According to PBEsol ΔSCF on r²SCAN geometries, an Al-on-C substitution in 4H-SiC in P6$_{3}$mc (4H polytype, charge -1, on the C site with 4 Si at 1.89 Å, atom: Si with 3 C at 1.89 Å and 1 Al at 2.18 Å, 2.2 Å from the defect) (remark: such values missed their lab check; metastable, as the same atoms form a lower defect; the frozen core may make Si's shifts 10 to 20% too large) has a Si 2p XPS chemical shift vs. the equivalent site in the defect-free crystal of -1.59 eV and a ΔE$_{B}$(Si 2p) relative to the perfect-crystal Si site average of -1.57 eV.
According to LAK on r²SCAN geometries, a Zn atom (bonded to 4 O; 4.00 Å from the defect) at an O vacancy holding two H (charge +2; as one H on metal and a hydroxyl; the missing O was bonded to 2 In and 2 Zn; nearest metals Zn at 1.9 Å, Zn at 1.9 Å, In at 2.6 Å, In at 2.9 Å and Zn at 3.3 Å) in a-In-Zn-O (cation ratio In:Zn = 1:5) (remark: such values missed their lab check; a learned potential made the glass) has a ⁶⁷Zn quadrupole coupling C_Q (eQV_zz/h) of -21.4 MHz.
According to RPBE//rev-vdW-DF2, the reaction CH$_{3}$CH(CH$_{3}$)OH* → CH$_{3}$CH(CH$_{3}$)O* + H* on Ru(0001) precovered with 0.6 p-cymene per nm² (1.59 nm² cell, cymene: p-cymene) (remark: the reactant is unbound in this method, so this means little) has a transition-state energy relative to the adsorbed reactant of 0.80 eV.
At the DFT (r2SCAN) level, a Ru-on-Mg substitution in MgAl$_{2}$O$_{4}$ spinel in Fd-3m shows a nearest-neighbour distance d$_{NN}$ of Ru (neighbour: O), charge +3 of 1.84 angstrom, a magnitude of the Ru displacement from its lattice site for defect charge +3 of 0.01 angstrom, a nearest-neighbour distance d$_{NN}$ of Ru (neighbour: O), charge +1 of 2.01 angstrom, a magnitude of the Ru displacement from its lattice site for defect charge +1 of 0.00 angstrom, a nearest-neighbour distance d$_{NN}$ of Ru (neighbour: O), charge 0 of 2.08 angstrom and a magnitude of the Ru displacement from its lattice site for defect charge 0 of 0.00 angstrom.
According to HSE06 on r²SCAN geometries, an O atom (bonded to 4 In; 2.73 Å from the defect) at an O vacancy holding one H (charge -1; as H on metal; the missing O was bonded to 3 In and 1 Zn; nearest metals In at 1.6 Å, In at 2.0 Å, Zn at 2.1 Å, In at 2.7 Å and In at 3.4 Å) in amorphous 5:1:3 indium-gallium-zinc oxide (remark: such values missed their lab check; a learned potential made the glass; it may ionize in a larger cell; metals trap two of the electrons, and in HSE06 such forms are almost never as stable as charge +1) has a ¹⁷O quadrupole coupling C_Q (eQV_zz/h) of 1.34 MHz.
At the HISS level, Bi on La's site in hexagonal La2O3 in P-3m1 (net spin 0 μB at charge 0 and 1 μB at charge -1, in a metastable form at charge 0) (remark: one charge is never the lowest (negative U); from an extrapolated curve; such barriers missed their lab check, and real ones can be far lower) shows an electron capture barrier E$_{b}$ (classical, CCD, initial charge state q = 0) of 0.03 eV and an electron capture barrier from Marcus theory (initial charge state 0) of 0.02 eV.
According to PBEsol on HSE06 geometries, a complex of a N-on-O substitution and a W-on-Hf substitution in HfZrO$_{4}$ in Pc (polar orthorhombic phase, Hf and Zr in alternate (001) planes, charge 0, spin 1/2, on the O site with 2 Hf and 1 Zr at a mean 2.11 Å, about C1 symmetry, nucleus: Zr with 7 O at 2.04 to 2.28 Å, 3.4 Å from the atom with the most spin) (remark: hardly checked against measurements for such a metal; the isotropic part lacks core polarization) has an axial hyperfine parameter b of ⁹¹Zr (defined by A∥ = a + 2b) of -0.94 MHz.
According to DFT (PBEsol), an ordered alloy with La on 1 of 16 Mo sites in Mo in Im-3m (neutral Mo15La cell of symmetry Pm-3m, in tension along [100], other stresses relaxed) (remark: not checked against measurements; earlier instabilities weren't tested) has an ideal tensile strength (ITS, first local maximum in true stress) of 23.4 GPa, an engineering strain corresponding to the ideal tensile strength of 10 % and an ideal tensile strength change (σ$_{alloy}$ − σ$_{host}$)/σ$_{host}$ of -22.4 %.
According to PBEsol on rescaled r²SCAN geometries, a free-standing 0.96 nm diameter [110] nanowire of Al3Zr in I4/mmm (D023 structure, 24 atoms per repeat, as Al18Zr6, 300 K, current along the wire) (remark: not checked against measurements; functionals differ widely on its moments) has a ballistic conductance of 3.54 G₀, a Sharvin conductance per unit cross section G$_{Sh}$/A of 0.377 ×10¹⁵ S/m², a ballistic conductance per area normalized to the bulk value of 0.868 and a relative conductivity σ/σ$_{bulk}$ (constant-τ approximation, same τ for both) of 0.266.
According to r²SCAN ΔSCF on r²SCAN+rVV10 geometries, a C atom (in C4H10N; bonded to 3 H and C; one of 2 alike) of reacted SiH2(NEt2)2 (split into C4H12NSi (on Si) and C4H10N (on Si)) on adsorbate-free Si(100) with buckled Si-Si dimers in a p(2×2) arrangement (coverage 0.42 per nm²) (remark: its lab check passed, but had no case like this; other products may be lower) has a C 1s core ionization energy (relative to the vacuum level of the surface with no adsorbate, calibrated using one experimental peak) of 289.50 eV.
According to r²SCAN+rVV10, a shorted capacitor of wurtzite Al0.67Sc0.33N (0001) between Pt(111) electrodes (8 cation planes thick, ordered alloy with zigzag chains of the rarer cation, fcc Pt strained to fit the film, abrupt single-domain model, with W in place of the metal of the electrode's first plane at its top interface, polarized toward the top interface) (remark: not checked against measurements; an electrode reconstructed) has a ratio of the out-of-plane polarization in the middle of the film to that of the bulk of 99 %.
According to r²SCAN ΔSCF on HSE06 geometries, a Si atom (bonded to 1 F at 1.62 Å and 3 Si at 2.34 to 2.46 Å; bonded to the added F; 1.2 Å into the Si from the interface) at an O vacancy with added 2 F (charge 0; 1.5 Å into the amorphous Si4O5N2 from the interface) in a stack of Si$_{4}$O$_{5}$N$_{2}$ on (001) silicon (remark: atoms' shifts narrowly missed their lab check; one small model of the interface; the frozen core made Si's shifts 12% too large in test molecules) has a Si 2p core-level shift (CLS) referenced to the same atom in the defect-free cell of 0.15 eV.
At the ωB97M-V//ωB97X-D3(BJ) level, the homogeneous gas reaction Sn(CH$_{3}$)$_{4}$ + SiCl$_{2}$ → Sn(SiCl$_{2}$CH$_{3}$)(CH$_{3}$)$_{3}$ (bond insertion) shows a molar reaction enthalpy Δ$_{r}$H at T = 298 K of -184.5 kJ/mol, a reaction Gibbs energy Δ$_{r}$G at 100 °C and 1 bar of -126.5 kJ/mol, a reaction Gibbs energy Δ$_{r}$G at 200 °C and 1 bar of -110.1 kJ/mol, a reaction Gibbs energy Δ$_{r}$G at 300 °C and 1 bar of -93.7 kJ/mol and a reaction Gibbs energy Δ$_{r}$G at 400 °C and 1 bar of -77.3 kJ/mol.
At the r²SCAN+rVV10 level, the reaction Ta(NtBu)(NEt2)3 → Ta(NtBu)(NEt2)2* + NEt2* (dissociative adsorption) on bare TiN(100) (1.16 nm² cell) shows a ZPE contribution to the adsorption energy of the precursor state before reaction of 0.00 eV and a ZPE correction to the reaction energy, separated reactants → product of -0.02 eV.
According to DFT (PBEsol), Mo_2 on clean InP(110) (lowest form found, including any reaction with the surface) (remark: the same calculation in r2SCAN+rVV10 missed its lab check; an atom lies within the surface; the lowest form lies wholly beneath the top layer; it reacts with the surface, and a lower structure may well be missing) has a cluster binding energy per atom vs. separated adatoms on the surface (positive = bound) of 0.66 eV and a ΔE per atom relative to bulk metal of 1.34 eV.
At the r²SCAN on HSE06 geometries level, a Ca-on-Al substitution in corundum (Al$_{2}$O$_{3}$) (charge +2, spin 3/2, about C3 symmetry, nucleus: O with 3 Al at 1.87 to 1.95 Å, 1 O at 2.14 Å and 1 Ca at 2.16 Å, 2.14 Å from the atom with the most spin, mean of 3 alike) (remark: the ground state is unsure) shows a ¹⁷O NQCC of -6.23 MHz and an integrated spin magnetization in the atom's Voronoi volume of 0.414 electrons.